Q: What does r2SCAN with HSE06 band edges give for the C_P defect in Be2SnGeP4 (I-4)?
A: The acceptor level (−/0) above E_v is 0.04 eV and the acceptor level (−/0) below E_c is 1.59 eV.

Task: estimate the r2SCAN meta-GGA result for the (10-14) surface plane of Ba2Re6S11 (R-3c) (S-terminated, with S, Re and S beneath, from the bulk band edges).
Answer: CBM depth below vacuum 2.96 eV

Task: estimate the DD-RSH-CAM result for Si on Al's site in GaAl3O6 (R-3) (site 6c at 0 0 0.32).
Answer: transition level (−/+) above E_v 7.68 eV and transition level (−/+) below E_c 1.04 eV

Task: estimate the r2SCAN with HSE06 band edges result for the In_La defect in SrLaInO4 (Pca21).
Answer: zero-phonon line for hole capture in charge state -2 2.85 eV, reorganisation energy λ for hole capture by a centre of charge -2 1.27 eV, average phonon energy for hole capture in charge state -2 37 meV, lower-bound Huang-Rhys factor for capture of a hole by the defect with charge -2 34.0, classical activation energy for non-radiative capture of a hole by the defect with charge -2 0.50 eV and luminescence peak if a centre of charge -2 captures a hole radiatively 1.59 eV